Calculated properties

compound & space group & system & theory & remark & result \\
\hline
monoclinic hafnium dioxide & P2$_{1}$/c & pair made of a copper interstitial defect and yttrium at the hafnium position, charge-state-specific ground-state geometry & DD-r2SCAN & not checked against measurements & lowest eigenvalue of the elastic dipole tensor in charge state 0 (positive for lattice expansion) 9.1 eV; P$_{2}$ (q = 0), elastic dipole tensor eigenvalue with P$_{1}$ ≤ P$_{2}$ ≤ P$_{3}$ (positive for expansion) 13.4 eV; highest principal component of the elastic dipole tensor, P$_{max}$ (charge state 0, positive for expansion of the host) 23.6 eV \\
baddeleyite (zirconium oxide) & - & pair made of yttrium at the zirconium position and carbon at the oxygen position, charge-state-specific ground-state geometry & HSE06 hybrid DFT & not checked against measurements & lowest of the three principal elastic dipole components, charge +3, Fermi level pinned to the VBM (positive = lattice dilation) 10.1 eV; elastic dipole P$_{mid}$ (intermediate eigenvalue, positive for outward expansion of the crystal), charge +3, E$_{F}$ = VBM 16.4 eV; largest principal value of the elastic dipole tensor in charge state +3 with the Fermi level at the VBM (positive for lattice expansion) 23.7 eV \\
α-gallium mononitride & - & pair made of a fluorine interstitial defect and iron at the gallium position, charge-state-specific ground-state geometry & r2SCAN meta-GGA & not checked against measurements & lowest of the three principal elastic dipole components, charge -1, Fermi level pinned to the VBM (positive = lattice dilation) 10.2 eV; elastic dipole P$_{mid}$ (intermediate eigenvalue, positive for outward expansion of the crystal), charge -1, E$_{F}$ = VBM 10.6 eV; largest principal value of the elastic dipole tensor in charge state -1 with the Fermi level at the VBM (positive for lattice expansion) 13.2 eV \\
alpha-aluminium oxide & R$\bar{3}$c & pair made of an aluminum vacancy defect and carbon at the aluminum position, charge-state-specific ground-state geometry & HSEsol & the supercell may bias an open shell's anisotropy; not checked against measurements & lowest of the three principal elastic dipole components, charge -1, Fermi level pinned to the VBM (positive = lattice dilation) 2.8 eV; elastic dipole P$_{mid}$ (intermediate eigenvalue, positive for outward expansion of the crystal), charge -1, E$_{F}$ = VBM 7.8 eV; largest principal value of the elastic dipole tensor in charge state -1 with the Fermi level at the VBM (positive for lattice expansion) 12.9 eV \\
beta-gallia & - & pair made of silicon at the gallium position and iron at the gallium position, charge-state-specific ground-state geometry & HSE06 hybrid DFT & the pair may not be bound; the supercell may bias an open shell's anisotropy; not checked against measurements & lowest of the three principal elastic dipole components, charge +2, Fermi level pinned to the VBM (positive = lattice dilation) -8.4 eV; elastic dipole P$_{mid}$ (intermediate eigenvalue, positive for outward expansion of the crystal), charge +2, E$_{F}$ = VBM -6.9 eV; largest principal value of the elastic dipole tensor in charge state +2 with the Fermi level at the VBM (positive for lattice expansion) -2.0 eV \\
hafnium zirconate (HfZrO$_{4}$) & Pc & pair made of nitrogen at the oxygen position and lanthanum at the zirconium position, atomically ordered alloy, global-minimum geometry for each charge state q & HSE06 hybrid DFT & not checked against measurements & lowest of the three principal elastic dipole components, charge +2, Fermi level pinned to the VBM (positive = lattice dilation) 18.2 eV; elastic dipole P$_{mid}$ (intermediate eigenvalue, positive for outward expansion of the crystal), charge +2, E$_{F}$ = VBM 24.4 eV; largest principal value of the elastic dipole tensor in charge state +2 with the Fermi level at the VBM (positive for lattice expansion) 32.1 eV \\
cubic yttrium(III) oxide & - & nickel interstitial defect, in the lowest-energy configuration along its migration path & HSE06 hybrid DFT & not checked against measurements & lowest eigenvalue of the elastic dipole tensor in charge state 0 (positive for lattice expansion) 8.4 eV; P$_{2}$ (q = 0), elastic dipole tensor eigenvalue with P$_{1}$ ≤ P$_{2}$ ≤ P$_{3}$ (positive for expansion) 11.4 eV; highest principal component of the elastic dipole tensor, P$_{max}$ (charge state 0, positive for expansion of the host) 12.3 eV \\
alpha-quartz silicon(IV) oxide & - & pair made of interstitial oxygen and zirconium at the silicon position, charge-state-specific ground-state geometry & DD-r2SCAN & not checked against measurements & lowest eigenvalue of the elastic dipole tensor in charge state 0 (positive for lattice expansion) 2.8 eV; P$_{2}$ (q = 0), elastic dipole tensor eigenvalue with P$_{1}$ ≤ P$_{2}$ ≤ P$_{3}$ (positive for expansion) 8.5 eV; highest principal component of the elastic dipole tensor, P$_{max}$ (charge state 0, positive for expansion of the host) 10.8 eV \\